DFT results

[r2SCAN+rVV10] Rb2Te3 [No. 62], (3 1 0) facet: surface energy = 0.30 J/m2
[DFT-r2SCAN] Ca2La2O5 [No. 64], (0 1 0) facet: surface energy = 1.05 J/m2